We ran MACE-MPA-0 (machine-learned potential) on BaSrIrBiO6 (space group P1) (remark: doubtful) and found that its energy of mixing from Ba2IrBiO6 and Sr2IrBiO6 in the P-1 structure is 6.937 meV/atom.